First-principles data

Within PBE, Se$_4$TiZr (space group No. 119) (+4.5% equibiaxial strain in (001)) (remark: doubtful) is found to have an electronic density of states near the Fermi level (within about 0.2 eV) of 0.179 states/eV per atom. Within PBEsol, CoCuAl2 (space group P4/mmm) (at 5 GPa) is found to have an electronic density of states near the Fermi level (within about 0.2 eV) of 0.465 states/eV per atom. Within PBE+D3(BJ), MoNbS$_8$W$_2$ (space group No. 25) (-1% equibiaxial strain in (010)) is found to have an electronic density of states near the Fermi level (within about 0.4 eV) of 0.233 states/eV per atom, a strain energy per atom of 3.242 meV per atom and an avg. in-plane stress (+ = tension) of -2.870 GPa. A nanosheet of S$_2$V was studied in PBEsol+U, where its valence band maximum below the vacuum level equals 6.32 eV. Within PBE, Zn2SnSiO6 (space group R3) is found to have a hole effective mass (harmonic mean over directions) of 2.259 m_0. When CdS (wurtzite, P63mc) is measured, the hole mass is 0.8 m_e. Within PBEsol, CdS (space group No. 186) is found to have a hole effective mass (harmonic mean over directions) of 0.302 m_0. TaNbP2 (space group Imm2) was studied in PBE, where its K$_0$ equals 197 GPa. A nanosheet of FK was studied in HSE06, where its valence band maximum below the vacuum level equals 7.48 eV.